Calculated properties

Crystal, Symmetry, Theory, Bulk modulus [GPa]
In3 N6 Sc2 Y1, No. 12, SevenNet-l3i5+D3(BJ) (machine-learned potential), 180
ordered Na0.75Li0.25H, No. 221, r²SCAN+D3(BJ)-ATM, 28
Co6 Pd1, No. 12, PET-OMat-S (machine-learned potential), 171
ordered In0.5Al0.5Te, No. 187, MACE-MPA-0+D3(BJ) (machine-learned potential), 24